| formula | space group | system | functional | result | measured |
|---|---|---|---|---|---|
| Al₂Co | P4/mmm | - | LDA | volume 14 Å³ per atom | - |
| Ga2SiTe | P3m1 | +2% biaxial strain in the (0001) plane | PBE+D3(BJ) | lowest optical phonon at the zone centre (negative if imaginary) 42.16 cm⁻¹ | - |
| Ga₂AlSb₃ | Imm2 | pressurized to 4.5 GPa | PBE | longest distance from Ga to its first shell of neighbours 2.621 Å; change in volume -7.685 % | - |
| gallium phosphide | R-3m | - | GW (G0W0 from PBE) | calculated band gap 1.3 eV | GaP (sphalerite): band gap 2.3 eV |
| In₅AlSb₆ | P-4m2 | - | PBEsol | volume 34 Å³ per atom | - |
| Ca₂BiTaO₆ | Pmm2 | - | PBE | lowest optical phonon at the zone centre (negative if imaginary) -134.7 cm⁻¹; mean electronic relative permittivity 4.216; long-wavelength refractive index (mean over directions) 2.053 | - |
| ordered InP₀.₂₅Sb₀.₇₅ | Amm2 | - | PBE | formation energy -0.1 eV per atom | - |
| LaY₅O₉ | Cm | +0.8% biaxial strain parallel to (001) | PET-OMAD-S (machine-learned potential) | volume 14 Å³ per atom | - |